Simulation summary

According to rev-vdW-DF2, the reaction (CH3)3CNH2* → CH3C(CH2)(CH3)NH2* + H* on Ru(0001) precovered with 0.6 cymene per nm² (1.59 nm² cell, cymene: p-cymene) (remark: this method missed its lab check on clean surfaces' barriers; the clean surface's cell may differ in width) has a transition-state energy relative to that on the clean surface, both referenced to the gas phase of 0.26 eV.

At the optB88-vdW//rev-vdW-DF2 level, the reaction Ni(tmeda)Cl* → Ni(tmeda)* + Cl* on Ni/Si-terminated NiSi(010) (axes b < a < c) (tmeda: tetramethylethylenediamine) (remark: the same calculation in rev-vdW-DF2 missed its lab check; only an estimate, as no saddle converged) shows a reaction barrier measured from the adsorbed reactant of 0.20 eV.